Calculated properties

We ran r2SCAN meta-GGA on magnesium palladium oxide (MgPd3O6) in #65 and found that its root-mean-square displacement of Mg along one axis at 0 K is 0.059 Å, its root-mean-square displacement of Pd along one axis at 0 K is 0.029 Å and its root-mean-square displacement of O along one axis at 0 K is 0.050 Å.